DFT results

Al7As3Bi2P2 [R3m], (0001) in-plane biaxial strain of +0.8% by GGA-PBEsol → atomic volume 24.7 Å^3/atom
AsCCr4Zn2 [P-3m1] by GGA-PBEsol → atomic volume 11.9 Å^3/atom